DFT results

DFT (PBEsol) predicts that the band of the rock of CH3 bonded to Si (mixed with the antisymmetric Si-C stretch of CH3 bonded to Si; the 3rd highest in wavenumber of 3 such; 2 modes per cell) at the reacting site after the step Si-H* + SiMe3(NMe2) → Si-SiMe3* + HNMe2 on Si(110) with each topmost Si atom capped by a single H (cell area 1.3 nm²) (remark: not checked against measurements; the product may have lower forms; rough, from few k-points) has a sum of the two in-plane components of the infrared intensity per cell of 7.2 km/mol.